Within DFT-r2SCAN, CNNbZr (P4/mmm) is found to have a DOS near E$_F$ (about ±0.2 eV) of 0.350 states/eV per atom and a ⟨v$_F$⟩ of 8.045 10⁵ m/s.
Within RPBE, the (1 1 0) surface plane of RuCoAl$_2$ intermetallic (P4/mmm) (d$_{slab}$ = 8.2 Å) is found to have a DOS near E$_F$ (about ±0.2 eV) of 0.931 states/eV per atom.
Within DFT-PBEsol, the (1 1 0) surface plane of MnFePdNi intermetallic (Pmm2) (d$_{slab}$ = 6.4 Å) is found to have a DOS near E$_F$ (about ±0.2 eV) of 0.880 states/eV per atom, a spin polarization near the Fermi level of -63.17 % and a largest single-site spin moment (m$_{max}$) of 3.672 Bohr magnetons.
Within DFT-PBE, a film, in (11$\bar{2}$0) orientation, of Bi (elemental bismuth) (ca. 12 Å thick) (remark: doubtful) is found to have a DOS near E$_F$ (about ±0.2 eV) of 0.125 states/eV per atom.
fluorite-type cobalt disilicide was studied in rVV10, where its DOS near E$_F$ (about ±0.2 eV) equals 0.354 states/eV per atom and its ⟨v$_F$⟩ equals 7.306 10⁵ m/s.
Within DFT-PBE, the (100) surface of TaW (Cmmm) (6.5 Å film) is found to have a DOS near E$_F$ (about ±0.2 eV) of 1.534 states/eV per atom.
A sheet of SnSiTe (P4/nmm) (1 layer) was studied in DFT-PBE, where its DOS near E$_F$ (about ±0.2 eV) equals 0.447 states/eV per atom.
Within DFT (LDA), the (11$\bar{2}$0) surface plane of CN$_2$Ti$_2$V (P3m1) (d$_{slab}$ = 4.4 Å) is found to have a DOS near E$_F$ (about ±0.2 eV) of 0.556 states/eV per atom.
The (1 0 0) surface plane of YNi$_2$B$_2$C (yttrium nickel borocarbide) (I4/mmm) (d$_{slab}$ = 5.3 Å) was studied in DFT-r2SCAN, where its DOS near E$_F$ (about ±0.2 eV) equals 0.491 states/eV per atom.
NiCu intermetallic (P$\bar{6}$m2) was studied in optB86b-vdW, where its DOS near E$_F$ (about ±0.2 eV) equals 0.844 states/eV per atom, its ⟨v$_F$⟩ equals 3.409 10⁵ m/s and its largest single-site spin moment (m$_{max}$) equals 0.000 Bohr magnetons.
B2 FeTi was studied in DFT-r2SCAN, where its DOS near E$_F$ (about ±0.2 eV) equals 0.188 states/eV per atom and its ⟨v$_F$⟩ equals 5.999 10⁵ m/s.
Within DFT-PBEsol, the (10$\bar{1}$0) surface plane of titanium chromium antimonide TiCrSb$_2$ (P$\bar{3}$m1) (d$_{slab}$ = 3.5 Å) (remark: doubtful) is found to have a DOS near E$_F$ (about ±0.2 eV) of 0.780 states/eV per atom, a spin polarization near the Fermi level of -19.21 % and a largest single-site spin moment (m$_{max}$) of 2.921 Bohr magnetons.
A film, in (001) orientation, of AlCu intermetallic (≈13-Å-thick layer, indices in the ordered crystal's lattice basis) was studied in DFT (LDA), where its DOS near E$_F$ (about ±0.2 eV) equals 0.262 states/eV per atom.
Within PW91, L12 NbZn$_3$ (Pm$\bar{3}$m) is found to have a DOS near E$_F$ (about ±0.2 eV) of 0.354 states/eV per atom and a ⟨v$_F$⟩ of 5.400 10⁵ m/s.
The (101) surface of W2B (I4/mcm) (9.1 Å film) was studied in DFT-PBEsol, where its DOS near E$_F$ (about ±0.2 eV) equals 0.612 states/eV per atom.
The (0 0 1) surface plane of tantalum chromium silicide Ta$_2$CrSi$_6$ (C222) (d$_{slab}$ = 12.9 Å) was studied in DFT-PBE (remark: doubtful), where its DOS near E$_F$ (about ±0.2 eV) equals 0.595 states/eV per atom.
Within DFT (LDA), the (001) surface of NiSbS (P213) (8.8 Å film) is found to have a DOS near E$_F$ (about ±0.2 eV) of 0.474 states/eV per atom.
the titanium chromium carbide TiCrC$_2$ (R$\bar{3}$m) was studied in r²SCAN+rVV10, where its DOS near E$_F$ (about ±0.2 eV) equals 0.451 states/eV per atom and its ⟨v$_F$⟩ equals 3.068 10⁵ m/s.
Within DFT-PBE, the (11$\bar{2}$0) surface plane of C$_2$NbSi (R3m) (d$_{slab}$ = 9.6 Å) is found to have a DOS near E$_F$ (about ±0.2 eV) of 0.316 states/eV per atom.
The (1 1 0) surface plane of CoAgAl$_2$ intermetallic (P4/mmm) (d$_{slab}$ = 4.0 Å) was studied in DFT (LDA), where its DOS near E$_F$ (about ±0.2 eV) equals 0.725 states/eV per atom.
Within DFT-PBEsol, a (010) film of TiPtSi2 (about 9 Å thick (on the ordered crystal's own axes), with Ge for the outermost Si) is found to have a DOS near E$_F$ (about ±0.2 eV) of 0.622 states/eV per atom.
Within DFT-PBE, the (0 0 1) surface plane of InSn$_2$ intermetallic (P2$_1$) (d$_{slab}$ = 9.0 Å) is found to have a DOS near E$_F$ (about ±0.2 eV) of 0.452 states/eV per atom.
Within PBE+D3(BJ), a two-dimensional crystal of vanadium tin sulfide VSnS$_4$ (P2/m) (thickness of 3 layers) is found to have a DOS near E$_F$ (about ±0.2 eV) of 0.397 states/eV per atom, a spin polarization near the Fermi level of 67.21 % and a largest single-site spin moment (m$_{max}$) of 0.713 Bohr magnetons.
Within DFT-PBE, the (11$\bar{2}$0) surface plane of VN (vanadium(III) nitride) (P6$_3$/mmc) (d$_{slab}$ = 4.1 Å) is found to have a DOS near E$_F$ (about ±0.2 eV) of 0.911 states/eV per atom.